We ran PBEsol on r²SCAN geometries on solute Ga atoms in NbN (space group P-6m2) (rich limits set by the pure elements or spontaneous vacancies, ignoring other compounds) (remark: the same calculation in r2SCAN missed its lab check) and found that its Q (V_Nb mechanism, equilibrium, Nb-rich, from the most stable site) is 6.08 eV, its Nb-rich equilibrium activation enthalpy of diffusion via V_N, with its most stable site as the zero of energy is 5.63 eV, its N-rich equilibrium activation enthalpy of diffusion via V_Nb, with its most stable site as the zero of energy is 3.42 eV and its Q (V_N mechanism, equilibrium, N-rich, from the most stable site) is 13.61 eV.